Computed values

NbOBrI2 (C2/m), substitutional Mo impurity at the Nb site, 1/6 substitution / rVV10 (remark: doubtful: the result may have an error that comes from the set-up or the analysis) / largest spin moment on one atom: 0.509 μB
Ti2V2GaS8 (Imm2) / HSEsol (remark: doubtful: the cells may be in different spin or electronic states, so their differences needn't come from the stated change) / largest spin moment on one atom: 1.795 μB
K4Re2OCl10 (Fmmm) / DFT-PBEsol (remark: not the ground state; doubtful: differences from other cells or methods may come from unequal k-meshes, smearings or other settings) / largest spin moment on one atom: 0.448 μB
Ba2NiF6, (0001) film, about 9 Å thick (on the ordered crystal's own axes), with Sr for the outermost Ba / HISS / largest spin moment on one atom: 1.790 μB